{"compound": "RhF6* + Zn* -> RhF5* + ZnF* on Rh (111)", "method": "r²SCAN+rVV10//rev-vdW-DF2", "remark": "the same calculation in rev-vdW-DF2 missed its lab check; the energy of spin polarization is rev-vdW-DF2's; the path may rise further; a lower minimum lies just before the saddle; only an estimate, as no saddle converged; the slab's lower magnetic state isn't used; the top lies below the separated reactants or products", "activation barrier with respect to the separately adsorbed reactants [eV]": -0.11}
{"compound": "the reaction MoCp(CO)2(NO)* + O* → Mo(CO)2(NO)* + cyclo[CH(O)CHCHCHCH]* on Mo(321)", "method": "rev-vdW-DF2", "remark": "this method missed its lab check; only an estimate, as no saddle converged", "activation barrier with respect to the separately adsorbed reactants [eV]": 6.30}
{"compound": "surface reaction Al(CH3CH(CH2)CH3)2(ads) + TaBr5(ads) → Al(CH3CH(CH2)CH3)2Br(ads) + TaBr4(ads) on Al-terminated Al3Ta(110)", "method": "rev-vdW-DF2", "remark": "this method missed its lab check; a lower minimum lies just before the saddle; the top lies below the separated reactants or products", "activation barrier with respect to the separately adsorbed reactants [eV]": -0.08}
{"compound": "reaction Ir(MeCp)(chd)* + H* → Ir(chd)* + MeCpH* on Ir(211)", "system": "MeCpH: 1-methylcyclopentadiene, chd: 1,3-cyclohexadiene", "method": "r²SCAN+rVV10//rev-vdW-DF2", "remark": "the same calculation in rev-vdW-DF2 missed its lab check; the saddle is only one stage's, and another may be higher; DFT didn't follow the whole path", "activation barrier with respect to the separately adsorbed reactants [eV]": 2.27}
{"compound": "reaction Ru(C2H5)Cp(CO)2* + O* → Ru(cyclo[CCHCHCHCH])(C2H5)(CO)2* + OH* on Ru(0001) precovered with 7.5 O per nm²", "system": "surface cell area 1.59 nm²", "method": "optB88-vdW//rev-vdW-DF2", "remark": "the same calculation in rev-vdW-DF2 missed its lab check on clean surfaces' barriers; an adsorbed state may be short-lived; a lower minimum lies just before the saddle", "activation barrier with respect to the separately adsorbed reactants [eV]": 0.53}
{"compound": "Langmuir–Hinshelwood step RhF* + H* → Rh* + HF* on the Al/Rh-terminated (110) face of RhAl", "method": "r²SCAN+rVV10//rev-vdW-DF2", "remark": "the same calculation in rev-vdW-DF2 missed its lab check; the saddle is only one stage's, and another may be higher; DFT didn't follow the whole path", "activation barrier with respect to the separately adsorbed reactants [eV]": 0.67}
{"compound": "reaction Ta(CH3)* + H* → Ta* + CH4* on N-terminated ε-TaN(10-11)", "method": "r²SCAN+rVV10//rev-vdW-DF2", "remark": "the same calculation in rev-vdW-DF2 missed its lab check; the saddle is only one stage's, and another may be higher; DFT didn't follow the whole path", "activation barrier with respect to the separately adsorbed reactants [eV]": 1.79}
{"compound": "reaction Al(CH3CH(CH2)CH3)3* + TiCpCl3* → Al(CH3CH(CH2)CH3)3Cl* + TiCpCl2* on Al-terminated γ-TiAl(110)", "method": "r²SCAN+rVV10//rev-vdW-DF2", "remark": "the same calculation in rev-vdW-DF2 missed its lab check; the energy of spin polarization is rev-vdW-DF2's; the program warned about an electronic state; a lower minimum lies just before the saddle; only an estimate, as no saddle converged; the slab's lower magnetic state isn't used", "activation barrier with respect to the separately adsorbed reactants [eV]": 0.49}
{"compound": "the reaction CH3C(N)NC(CH2)O* + O* → CH3C(N)NC(CH)O* + OH* on Cu(111)", "method": "RPBE//rev-vdW-DF2", "activation barrier with respect to the separately adsorbed reactants [eV]": 1.13}
{"compound": "CH3N(CH3)CH2CHN(CH3)CH3* + O* -> CH3N(CH3)CHCHN(CH3)CH3* + OH* on Co (0001)", "method": "r²SCAN+rVV10//rev-vdW-DF2", "remark": "the same calculation in rev-vdW-DF2 missed its lab check", "activation barrier with respect to the separately adsorbed reactants [eV]": 1.19}
{"compound": "reaction TiCpCl3* + Si* → TiCpCl2* + SiCl* on Si-terminated C49-TiSi2(021) (axes a < c < b)", "method": "RPBE//rev-vdW-DF2", "remark": "a lower path, on which other bonds change too, may exist; the barrier may be too low, as DFT didn't follow the whole path", "activation barrier with respect to the separately adsorbed reactants [eV]": 0.46}
{"compound": "reaction Ti(N(CH3)2)2Cl2* + Al(N(CH3)2)2* → Al(N(CH3)2)2Cl* + Ti(N(CH3)2)2Cl* on Al-terminated Al3Ti(110)", "method": "r²SCAN+rVV10//rev-vdW-DF2", "remark": "the same calculation in rev-vdW-DF2 missed its lab check; may include the slab's own magnetism", "activation barrier with respect to the separately adsorbed reactants [eV]": 0.88}